Computed values

cyclo-C(CH₃)CH₂CH₂CH₂CH₂ adsorbed on Ir(211) by rev-vdW-DF2 -> shortest H–Ir bond length between adsorbate and surface 1.95 Å, shortest C–Ir bond length between adsorbate and surface 2.12 Å, longest C-H bond length in the adsorbate 1.16 Å, r_max(C–C), adsorbate-internal bonds 1.54 Å